DFT results

| compound | space group | case | method | remark | result |
|---|---|---|---|---|---|
| Bi<sub>3</sub>Ni | Pnma | r2SCAN structure, axes b < a < c | HSE06 + Boltzmann transport with a constant mean free path | the same calculation in r2SCAN missed its lab check; without dispersion, so weakly bound layers or chains may lie too far apart; a component's sign depends on the scattering that is assumed; so anisotropic that a polycrystal's value can lie far from the mean | ordinary low-field Hall coefficient R<sub>H</sub> for B ∥ a at 295 K (negative for electrons) 3.58 ×10⁻¹⁰ m³/C; ordinary R<sub>H</sub> (B ∥ b, B → 0, 295 K) 2.49 ×10⁻¹⁰ m³/C; low-field ordinary Hall coeff. (295 K, B ∥ c, n-type negative) 5.25 ×10⁻¹⁰ m³/C; 295 K ordinary Hall coeff. (low field, avg. over directions, − for electrons, + for holes) 3.77 ×10⁻¹⁰ m³/C |
| Al<sub>2</sub>SrSi<sub>2</sub> | P-3m1 | r2SCAN structure | PBEsol + Boltzmann transport with a constant relaxation time | the same calculation in r2SCAN missed its lab check on Hall coefficients for a constant mean free path; the mean Hall coefficient's sign depends on the scattering that is assumed; so anisotropic that a polycrystal's value can lie far from the mean | ordinary low-field Hall coefficient R<sub>H</sub> for B ∥ a at 295 K (negative for electrons) -11.3 ×10⁻¹⁰ m³/C; low-field ordinary Hall coeff. (295 K, B ∥ c, n-type negative) -4.96 ×10⁻¹⁰ m³/C; 295 K ordinary Hall coeff. (low field, avg. over directions, − for electrons, + for holes) -9.17 ×10⁻¹⁰ m³/C |
| InCuPt<sub>2</sub> | P4/mmm | - | r²SCAN + Boltzmann transport with electron-phonon scattering | this method missed its lab check on Hall coefficients for a constant mean free path | ordinary low-field Hall coefficient R<sub>H</sub> for B ∥ a at 295 K (negative for electrons) 2.80 ×10⁻¹⁰ m³/C; low-field ordinary Hall coeff. (295 K, B ∥ c, n-type negative) 7.86 ×10⁻¹⁰ m³/C; 295 K ordinary Hall coeff. (low field, avg. over directions, − for electrons, + for holes) 4.49 ×10⁻¹⁰ m³/C; μ<sub>Hall</sub> (295 K, e-ph scattering only, from direction-averaged quantities) 62 cm²/(V s) |
| Sr3Ir4Sn4 | I-43m | r2SCAN structure | r²SCAN + Boltzmann transport with a constant relaxation time | this method missed its lab check on Hall coefficients for a constant mean free path; the mean Hall coefficient's sign depends on the scattering that is assumed | ordinary low-field Hall coefficient R<sub>H</sub> at 295 K (negative for electrons) -15.4 ×10⁻¹⁰ m³/C |
| A15 Mo3Sn | Pm-3n | r2SCAN structure | r²SCAN + Boltzmann transport with a constant mean free path | this method missed its lab check; the mean Hall coefficient's sign depends on the scattering that is assumed; the bands' parts of the mean Hall coefficient nearly cancel, so unequal scattering could change even its sign | ordinary low-field Hall coefficient R<sub>H</sub> at 295 K (negative for electrons) -0.192 ×10⁻¹⁰ m³/C |
| Cu<sub>4</sub>Zr<sub>3</sub>Ge<sub>2</sub> | P-62m | r2SCAN structure | HSE06 + Boltzmann transport with a constant relaxation time | the same calculation in r2SCAN missed its lab check on Hall coefficients for a constant mean free path | ordinary low-field Hall coefficient R<sub>H</sub> for B ∥ a at 295 K (negative for electrons) -1.51 ×10⁻¹⁰ m³/C; low-field ordinary Hall coeff. (295 K, B ∥ c, n-type negative) 2.45 ×10⁻¹⁰ m³/C; 295 K ordinary Hall coeff. (low field, avg. over directions, − for electrons, + for holes) -0.187 ×10⁻¹⁰ m³/C |
| L12 In<sub>3</sub>Sc | - | r2SCAN structure | HSE06 + Boltzmann transport with a constant relaxation time | the same calculation in r2SCAN missed its lab check on Hall coefficients for a constant mean free path | ordinary low-field Hall coefficient R<sub>H</sub> at 295 K (negative for electrons) -3.94 ×10⁻¹⁰ m³/C |
| AuLi<sub>3</sub> | Fm-3m | r2SCAN structure | PBEsol + Boltzmann transport with a constant relaxation time | the same calculation in r2SCAN missed its lab check on Hall coefficients for a constant mean free path; the lattice has imaginary phonons at 295 K in one or more functionals; the mean Hall coefficient's sign depends on the scattering that is assumed | ordinary low-field Hall coefficient R<sub>H</sub> at 295 K (negative for electrons) 0.811 ×10⁻¹⁰ m³/C |
| CoTaSi | Pnma | r2SCAN structure, axes b < a < c | r²SCAN + Boltzmann transport with a constant mean free path | this method missed its lab check; the mean Hall coefficient's sign depends on the scattering that is assumed; the bands' parts of the mean Hall coefficient nearly cancel, so unequal scattering could change even its sign | ordinary low-field Hall coefficient R<sub>H</sub> for B ∥ a at 295 K (negative for electrons) -13.0 ×10⁻¹⁰ m³/C; ordinary R<sub>H</sub> (B ∥ b, B → 0, 295 K) 11.7 ×10⁻¹⁰ m³/C; low-field ordinary Hall coeff. (295 K, B ∥ c, n-type negative) 13.6 ×10⁻¹⁰ m³/C; 295 K ordinary Hall coeff. (low field, avg. over directions, − for electrons, + for holes) 4.09 ×10⁻¹⁰ m³/C |
| YRh2Si | P63/mmc | r2SCAN structure | HSE06 + Boltzmann transport with a constant mean free path | the same calculation in r2SCAN missed its lab check; a component's sign depends on the scattering that is assumed; so anisotropic that a polycrystal's value can lie far from the mean | ordinary low-field Hall coefficient R<sub>H</sub> for B ∥ a at 295 K (negative for electrons) 2.45 ×10⁻¹⁰ m³/C; low-field ordinary Hall coeff. (295 K, B ∥ c, n-type negative) 25.6 ×10⁻¹⁰ m³/C; 295 K ordinary Hall coeff. (low field, avg. over directions, − for electrons, + for holes) 10.2 ×10⁻¹⁰ m³/C |
| Mo2N | I41/amd | r2SCAN structure | r²SCAN with spin–orbit coupling + Boltzmann transport with a constant relaxation time | the same calculation in r2SCAN missed its lab check on Hall coefficients for a constant mean free path; the lattice has imaginary phonons at 295 K in one or more functionals | ordinary low-field Hall coefficient R<sub>H</sub> for B ∥ a at 295 K (negative for electrons) -0.997 ×10⁻¹⁰ m³/C; low-field ordinary Hall coeff. (295 K, B ∥ c, n-type negative) -1.30 ×10⁻¹⁰ m³/C; 295 K ordinary Hall coeff. (low field, avg. over directions, − for electrons, + for holes) -1.10 ×10⁻¹⁰ m³/C |
| AuCu3-type In<sub>3</sub>Y | Pm-3m | r2SCAN structure | HSE06 + Boltzmann transport with a constant relaxation time | the same calculation in r2SCAN missed its lab check on Hall coefficients for a constant mean free path | ordinary low-field Hall coefficient R<sub>H</sub> at 295 K (negative for electrons) -3.52 ×10⁻¹⁰ m³/C |
| Ta<sub>5</sub>Ge<sub>3</sub> | I4/mcm | r2SCAN structure | HSE06 + Boltzmann transport with a constant relaxation time | the same calculation in r2SCAN missed its lab check on Hall coefficients for a constant mean free path; the mean Hall coefficient's sign depends on the scattering that is assumed | ordinary low-field Hall coefficient R<sub>H</sub> for B ∥ a at 295 K (negative for electrons) -7.12 ×10⁻¹⁰ m³/C; low-field ordinary Hall coeff. (295 K, B ∥ c, n-type negative) 24.4 ×10⁻¹⁰ m³/C; 295 K ordinary Hall coeff. (low field, avg. over directions, − for electrons, + for holes) 3.40 ×10⁻¹⁰ m³/C |
| LuNiC2 | Amm2 | r2SCAN structure, axes a < b < c | r²SCAN with spin–orbit coupling + Boltzmann transport with a constant mean free path | the same calculation in r2SCAN missed its lab check; the lattice has imaginary phonons at 295 K in one or more functionals; a component's sign depends on the scattering that is assumed; so anisotropic that a polycrystal's value can lie far from the mean | ordinary low-field Hall coefficient R<sub>H</sub> for B ∥ a at 295 K (negative for electrons) 26.8 ×10⁻¹⁰ m³/C; ordinary R<sub>H</sub> (B ∥ b, B → 0, 295 K) -2.44 ×10⁻¹⁰ m³/C; low-field ordinary Hall coeff. (295 K, B ∥ c, n-type negative) -1.12 ×10⁻¹⁰ m³/C; 295 K ordinary Hall coeff. (low field, avg. over directions, − for electrons, + for holes) 7.75 ×10⁻¹⁰ m³/C |
| Tl<sub>2</sub>Pd | I4/mcm | r2SCAN structure | HSE06 + Boltzmann transport with a constant relaxation time | the same calculation in r2SCAN missed its lab check on Hall coefficients for a constant mean free path; the mean Hall coefficient's sign depends on the scattering that is assumed | ordinary low-field Hall coefficient R<sub>H</sub> for B ∥ a at 295 K (negative for electrons) 0.727 ×10⁻¹⁰ m³/C; low-field ordinary Hall coeff. (295 K, B ∥ c, n-type negative) -1.18 ×10⁻¹⁰ m³/C; 295 K ordinary Hall coeff. (low field, avg. over directions, − for electrons, + for holes) 0.090 ×10⁻¹⁰ m³/C |
| Ru<sub>5</sub>Ta<sub>3</sub>B<sub>2</sub> | P4/mbm | r2SCAN structure | PBEsol + Boltzmann transport with a constant mean free path | the same calculation in r2SCAN missed its lab check; so anisotropic that a polycrystal's value can lie far from the mean | ordinary low-field Hall coefficient R<sub>H</sub> for B ∥ a at 295 K (negative for electrons) -5.55 ×10⁻¹⁰ m³/C; low-field ordinary Hall coeff. (295 K, B ∥ c, n-type negative) 110 ×10⁻¹⁰ m³/C; 295 K ordinary Hall coeff. (low field, avg. over directions, − for electrons, + for holes) 32.9 ×10⁻¹⁰ m³/C |
| Ni<sub>9</sub>Ti<sub>2</sub>Zr | R-3m | r2SCAN structure | r²SCAN + Boltzmann transport with a constant mean free path | this method missed its lab check; the mean Hall coefficient's sign depends on the scattering that is assumed; the bands' parts of the mean Hall coefficient nearly cancel, so unequal scattering could change even its sign; so anisotropic that a polycrystal's value can lie far from the mean | ordinary low-field Hall coefficient R<sub>H</sub> for B ∥ a at 295 K (negative for electrons) -15.7 ×10⁻¹⁰ m³/C; low-field ordinary Hall coeff. (295 K, B ∥ c, n-type negative) 21.9 ×10⁻¹⁰ m³/C; 295 K ordinary Hall coeff. (low field, avg. over directions, − for electrons, + for holes) -3.15 ×10⁻¹⁰ m³/C |
| Hg<sub>3</sub>La | P6<sub>3</sub>/mmc | r2SCAN structure | LAK + Boltzmann transport with a constant mean free path | the same calculation in r2SCAN missed its lab check; the mean Hall coefficient's sign depends on the scattering that is assumed | ordinary low-field Hall coefficient R<sub>H</sub> for B ∥ a at 295 K (negative for electrons) 0.199 ×10⁻¹⁰ m³/C; low-field ordinary Hall coeff. (295 K, B ∥ c, n-type negative) 1.17 ×10⁻¹⁰ m³/C; 295 K ordinary Hall coeff. (low field, avg. over directions, − for electrons, + for holes) 0.523 ×10⁻¹⁰ m³/C |
| Mo2IrB2 | Pnnm | r2SCAN structure, axes c < a < b | r²SCAN with spin–orbit coupling + Boltzmann transport with a constant mean free path | the same calculation in r2SCAN missed its lab check; the mean Hall coefficient's sign depends on the scattering that is assumed | ordinary low-field Hall coefficient R<sub>H</sub> for B ∥ a at 295 K (negative for electrons) -2.77 ×10⁻¹⁰ m³/C; ordinary R<sub>H</sub> (B ∥ b, B → 0, 295 K) -6.01 ×10⁻¹⁰ m³/C; low-field ordinary Hall coeff. (295 K, B ∥ c, n-type negative) 3.56 ×10⁻¹⁰ m³/C; 295 K ordinary Hall coeff. (low field, avg. over directions, − for electrons, + for holes) -1.74 ×10⁻¹⁰ m³/C |
| YNiIn | P-62m | r2SCAN structure | r²SCAN + Boltzmann transport with a constant relaxation time | this method missed its lab check on Hall coefficients for a constant mean free path; so anisotropic that a polycrystal's value can lie far from the mean | ordinary low-field Hall coefficient R<sub>H</sub> for B ∥ a at 295 K (negative for electrons) 1.76 ×10⁻¹⁰ m³/C; low-field ordinary Hall coeff. (295 K, B ∥ c, n-type negative) 10.0 ×10⁻¹⁰ m³/C; 295 K ordinary Hall coeff. (low field, avg. over directions, − for electrons, + for holes) 4.52 ×10⁻¹⁰ m³/C |
| Cu<sub>2</sub>LiP<sub>2</sub> | I4/mmm | r2SCAN structure | r²SCAN + Boltzmann transport with a constant relaxation time | this method missed its lab check on Hall coefficients for a constant mean free path | ordinary low-field Hall coefficient R<sub>H</sub> for B ∥ a at 295 K (negative for electrons) 2.43 ×10⁻¹⁰ m³/C; low-field ordinary Hall coeff. (295 K, B ∥ c, n-type negative) 1.43 ×10⁻¹⁰ m³/C; 295 K ordinary Hall coeff. (low field, avg. over directions, − for electrons, + for holes) 2.10 ×10⁻¹⁰ m³/C |
| BaSb2 | P21/m | r2SCAN structure, axes b < a < c | r²SCAN with spin–orbit coupling + Boltzmann transport with a constant mean free path | the same calculation in r2SCAN missed its lab check; without dispersion, so weakly bound layers or chains may lie too far apart; its Fermi surface is small, so slight doping could change this greatly | 295 K ordinary Hall coeff. (low field, avg. over directions, − for electrons, + for holes) -209 ×10⁻¹⁰ m³/C |
| Li2MgTl | Fm-3m | - | PBEsol + Boltzmann transport with electron-phonon scattering | the same calculation in r2SCAN missed its lab check on Hall coefficients for a constant mean free path | ordinary low-field Hall coefficient R<sub>H</sub> at 295 K (negative for electrons) 1.07 ×10⁻¹⁰ m³/C; 295 K carrier Hall mobility (phonon scattering only) 9.8 cm²/(V s) |
| Hf2Cd | I4/mmm | r2SCAN structure | HSE06 + Boltzmann transport with a constant mean free path | the same calculation in r2SCAN missed its lab check; a component's sign depends on the scattering that is assumed | ordinary low-field Hall coefficient R<sub>H</sub> for B ∥ a at 295 K (negative for electrons) 11.2 ×10⁻¹⁰ m³/C; low-field ordinary Hall coeff. (295 K, B ∥ c, n-type negative) -3.98 ×10⁻¹⁰ m³/C; 295 K ordinary Hall coeff. (low field, avg. over directions, − for electrons, + for holes) 6.15 ×10⁻¹⁰ m³/C |
| Ni<sub>4</sub>LuB | P6/mmm | r2SCAN structure | LAK + Boltzmann transport with a constant mean free path | the same calculation in r2SCAN missed its lab check; a component's sign depends on the scattering that is assumed; so anisotropic that a polycrystal's value can lie far from the mean | ordinary low-field Hall coefficient R<sub>H</sub> for B ∥ a at 295 K (negative for electrons) -0.307 ×10⁻¹⁰ m³/C; low-field ordinary Hall coeff. (295 K, B ∥ c, n-type negative) 1.55 ×10⁻¹⁰ m³/C; 295 K ordinary Hall coeff. (low field, avg. over directions, − for electrons, + for holes) 0.313 ×10⁻¹⁰ m³/C |
| Sr<sub>2</sub>LiGe<sub>3</sub> | Fmmm | r2SCAN structure, axes a < b < c | HSE06 + Boltzmann transport with a constant relaxation time | the same calculation in r2SCAN missed its lab check on Hall coefficients for a constant mean free path; the mean Hall coefficient's sign depends on the scattering that is assumed; so anisotropic that a polycrystal's value can lie far from the mean | ordinary low-field Hall coefficient R<sub>H</sub> for B ∥ a at 295 K (negative for electrons) -4.58 ×10⁻¹⁰ m³/C; ordinary R<sub>H</sub> (B ∥ b, B → 0, 295 K) -20.0 ×10⁻¹⁰ m³/C; low-field ordinary Hall coeff. (295 K, B ∥ c, n-type negative) 44.6 ×10⁻¹⁰ m³/C; 295 K ordinary Hall coeff. (low field, avg. over directions, − for electrons, + for holes) 6.67 ×10⁻¹⁰ m³/C |
| CaLi<sub>2</sub> | Fd-3m | r2SCAN structure | PBEsol + Boltzmann transport with a constant relaxation time | the same calculation in r2SCAN missed its lab check on Hall coefficients for a constant mean free path | ordinary low-field Hall coefficient R<sub>H</sub> at 295 K (negative for electrons) -1.69 ×10⁻¹⁰ m³/C |
| hcp Zn | - | r2SCAN structure | PBEsol + Boltzmann transport with a constant relaxation time | the same calculation in r2SCAN missed its lab check on Hall coefficients for a constant mean free path; a component's sign depends on the scattering that is assumed | ordinary low-field Hall coefficient R<sub>H</sub> for B ∥ a at 295 K (negative for electrons) -0.471 ×10⁻¹⁰ m³/C; low-field ordinary Hall coeff. (295 K, B ∥ c, n-type negative) 1.70 ×10⁻¹⁰ m³/C; 295 K ordinary Hall coeff. (low field, avg. over directions, − for electrons, + for holes) 0.253 ×10⁻¹⁰ m³/C |
| Zr<sub>5</sub>CSb<sub>3</sub> | P6<sub>3</sub>/mcm | r2SCAN structure | LAK + Boltzmann transport with a constant relaxation time | the same calculation in r2SCAN missed its lab check on Hall coefficients for a constant mean free path | ordinary low-field Hall coefficient R<sub>H</sub> for B ∥ a at 295 K (negative for electrons) -4.39 ×10⁻¹⁰ m³/C; low-field ordinary Hall coeff. (295 K, B ∥ c, n-type negative) -24.2 ×10⁻¹⁰ m³/C; 295 K ordinary Hall coeff. (low field, avg. over directions, − for electrons, + for holes) -11.0 ×10⁻¹⁰ m³/C |
| Pd<sub>2</sub>BaSb<sub>2</sub> | I4/mmm | r2SCAN structure | HSE06 + Boltzmann transport with a constant relaxation time | the same calculation in r2SCAN missed its lab check on Hall coefficients for a constant mean free path; without dispersion, so weakly bound layers or chains may lie too far apart | ordinary low-field Hall coefficient R<sub>H</sub> for B ∥ a at 295 K (negative for electrons) 2.44 ×10⁻¹⁰ m³/C; low-field ordinary Hall coeff. (295 K, B ∥ c, n-type negative) -0.605 ×10⁻¹⁰ m³/C; 295 K ordinary Hall coeff. (low field, avg. over directions, − for electrons, + for holes) 1.43 ×10⁻¹⁰ m³/C |
| MgZn2-type Au<sub>2</sub>K | - | r2SCAN structure | r²SCAN + Boltzmann transport with a constant relaxation time | this method missed its lab check on Hall coefficients for a constant mean free path | ordinary low-field Hall coefficient R<sub>H</sub> for B ∥ a at 295 K (negative for electrons) -1.24 ×10⁻¹⁰ m³/C; low-field ordinary Hall coeff. (295 K, B ∥ c, n-type negative) -2.69 ×10⁻¹⁰ m³/C; 295 K ordinary Hall coeff. (low field, avg. over directions, − for electrons, + for holes) -1.72 ×10⁻¹⁰ m³/C |
| Pb<sub>3</sub>Lu | Pm-3m | - | PBEsol + Boltzmann transport with electron-phonon scattering | the same calculation in r2SCAN missed its lab check on Hall coefficients for a constant mean free path | ordinary low-field Hall coefficient R<sub>H</sub> at 295 K (negative for electrons) 1.11 ×10⁻¹⁰ m³/C; 295 K carrier Hall mobility (phonon scattering only) 4.3 cm²/(V s) |